{"compound": "gaseous c-C5HF7⁻", "system": "doublet, anion of: 1,3,3,4,4,5,5-heptafluorocyclopentene", "method": "ωB97X-D3(BJ)", "Hirshfeld partial charge on the CH unit [e]": -0.21, "algebraically smallest Hirshfeld (stockholder) charge on an individual C atom not attached to H [e]": -0.13, "highest Hirshfeld net atomic charge on one carbon with no bonded hydrogen neighbours [e]": 0.09, "minimum Hirshfeld atomic charge q(F) [e]": -0.15, "highest Hirshfeld charge on any F atom [e]": -0.09, "unpaired spin population on the CH group from Hirshfeld analysis": 0.30}